DFT results

| Compound | Case | Theory | Remark | Result |
|---|---|---|---|---|
| S on the Si site at the (110) twin boundary in MnP-type NiSi | 2.94 solute atoms per nm² | DFT (r2SCAN) | - | d_min(S-Ni) 2.22 Å; d_min(S-Si) 2.62 Å; S solute Bader net charge -0.70 e; Δδn (normal expansion, relative to clean GB) 0.04 Å |
| SiCl-covered Si-terminated tetragonal MoSi2(112) | 1.24 nm² cell | r²SCAN+rVV10//rev-vdW-DF2 | not checked against measurements; the surface itself rearranges; may be far too high, as forms that rebuild the surface were set aside | integral formation energy per adsorbate at 4.8 nm⁻² coverage, vs. SiH4(g), HCl(g) and H2(g) -1.22 eV; integral formation energy per adsorbate at 6.5 nm⁻² coverage, vs. SiH4(g), HCl(g) and H2(g) -1.19 eV |
| gaseous Mo(EtCp)(CO)(NO) | name: carbonyl(ethylcyclopentadienyl)(nitrosyl)molybdenum | ωB97M-V//ωB97X-D3(BJ) | - | Mo 4d component of the MO hosting the attached electron after geometry relaxation of the anion 59 %; C 2p component of the MO hosting the attached electron after geometry relaxation of the anion 23 %; O 2p component of the MO hosting the attached electron after geometry relaxation of the anion 14 %; root-mean-square radius of the excess electron's orbital at the optimized anion geometry 1.7 Å |
| rutile-phase TiO2 | (001) film clamped to the lattice of SnO2, space group I-4, the ideal rutile cell's axes a ≤ b | DFT (LDA) | the same calculation in r2SCAN+rVV10 missed its lab check; r2SCAN+rVV10 missed a lab check of how strain shifts anatase's soft mode; undoped rutile TiO2 comes out much too soft | polar soft-mode frequency ωSM along a 123 1/cm; frequency of the soft mode polarized along b 123 1/cm; soft-mode frequency along the c axis 151 1/cm; soft-mode share of the a-axis lattice permittivity 0.49; relative weight of the soft mode in the phonon part of the permittivity (E ∥ b) 0.49; c-axis soft-mode contribution normalized to the c-axis ionic dielectric constant 0.89 |